Simulation summary

hexagonal LiReIr2(0001) in P-6m2, #187, same facet, different termination by PBE -> surface energy 1.30 J/m²
NiH in Fm-3m, (100) surface, no spin by r²SCAN+rVV10 -> surface energy 1.73 J/m²
rhombohedral BaPd2Ag(0001) in R-3m, #166, same facet, different termination by r²SCAN -> surface energy 0.74 J/m²
orthorhombic aluminum tantalate (AlTaO4) in Cmmm, #65, (100) surface by r²SCAN+rVV10 -> surface energy 0.82 J/m²
SrNiN in P42/mmc, (001) surface, no spin by r²SCAN -> surface energy 1.22 J/m²
cubic Li2PtAl(331) in F-43m, #216 by PBE -> surface energy 0.99 J/m²
cubic Sc3BeBi(210) in Pm-3m, #221 by r²SCAN+rVV10 -> surface energy 1.40 J/m²
orthorhombic vanadium arsenide (VAs) in Cmcm, #63, (010) surface by r²SCAN -> surface energy 1.33 J/m²
cubic Sc2NF3(211) in Pn-3m, #224, same facet, different termination by r²SCAN (remark: perhaps lowered by a distortion) -> surface energy 0.91 J/m²
LaPd3Se4 in Pm-3n, (210) surface by r²SCAN+rVV10 -> surface energy 0.96 J/m²
rhombohedral CsNaBC3(0001) in R-3m, #166, same facet, different termination by r²SCAN+rVV10 -> surface energy 0.12 J/m²
Pb3Bi in Pm-3m, (110) surface by r²SCAN+rVV10 -> surface energy 0.47 J/m²
BiCuTeSe in P63mc, (10-10) surface by r²SCAN+rVV10 -> surface energy 0.41 J/m²
cubic K2CaRuH6(111) in Fm-3m, #225, same facet, different termination by r²SCAN+rVV10 (remark: may be polar) -> surface energy 1.18 J/m²
tetragonal ThRhSi3(112) in I4mm, #107 by r²SCAN -> surface energy 1.36 J/m²
tetragonal LiIrSn4(001) in I4/mcm, #140, same facet, different termination by PBE -> surface energy 0.53 J/m²
inverse perovskite Ba3PbO(110), same facet, different termination by PBE -> surface energy 0.70 J/m²
hexagonal Sn2Nb3S6(0001) in P-62m, #189, same facet, different termination by r²SCAN -> surface energy 0.27 J/m²
tetragonal WAl(001) in P4/nmm, #129 by PBE -> surface energy 1.26 J/m²
B2 HfPt in Pm-3m, (211) surface by PBE -> surface energy 1.33 J/m²
CePH in P63/mmc, (10-12) surface by r²SCAN+rVV10 -> surface energy 1.41 J/m²
orthorhombic DyAcSi(102) in Pnma, #62 by r²SCAN -> surface energy 0.90 J/m²
monoclinic Hf2N2IBr(001) in P21/m, #11 by r²SCAN+D4 -> surface energy 0.09 J/m²
rock-salt vanadium nitride(100) by r²SCAN+rVV10 -> surface energy 1.51 J/m²
monoclinic YGeCl5(10-2) in P21/m, #11 by r²SCAN+D4 -> surface energy 0.12 J/m²
tetragonal BaLu2NiO5(111) in P4/mbm, #127, spin polarization neglected by r²SCAN (remark: may be polar) -> surface energy 1.60 J/m²
orthorhombic Lu2HgS4(111) in Pnma, #62 by r²SCAN+rVV10 (remark: perhaps lowered by a distortion) -> surface energy 0.91 J/m²
orthorhombic Nb3Os2CuSn3(011) in Imm2, #44 by r²SCAN (remark: may be polar) -> surface energy 2.08 J/m²
trigonal LiBaPt2Al2(01-12) in P-3m1, #164 by r²SCAN+rVV10 -> surface energy 1.08 J/m²
cubic LaIn3(211) in Pm-3m, #221 by r²SCAN -> surface energy 0.67 J/m²
Ta3Be2 in P4/mbm, (201) surface by r²SCAN -> surface energy 2.95 J/m²
trigonal CeZrOs4(01-12) in P-3m1, #164 by PBE -> surface energy 2.08 J/m²